Computed values

Bi-Pd-Rh compound Bi8PdRh3 [C2/m]; r²SCAN+D3(BJ)-ATM (remark: doubtful: the cell and its end members may not have kept one structure); Bi2Pd–Bi2Rh mixing energy (I4/mmm endmembers as reference): -14.75 meV atom⁻¹
Nb-Ni compound NbNi3 [P6_3/mmc]; DFT (PBEsol); formation energy from the elements: -0.32 eV atom⁻¹ [measured: NbNi3 (δ): formation enthalpy -130 kJ/mol]